{"formula": "clean Pd(111)", "case": "surface Pd atom (bonded to 9 Pd, and to N of the adsorbate; 0.1 Å above the adsorbate-free surface's top heavy atom; one of 2 alike) beside the adsorbed product of the step N2H4 → NHNH2* + H* (N2H4 dissociates at a bond to H), adsorbate coverage of 0.95 per nm²", "xc": "r2SCAN+rVV10", "remark": "the product may have lower forms", "length of the shortest palladium–palladium bond [Å]": 2.72, "max. Pd-Pd bond distance [Å]": 2.82, "substrate–adsorbate bond distance d(Pd–N) [Å]": 2.12}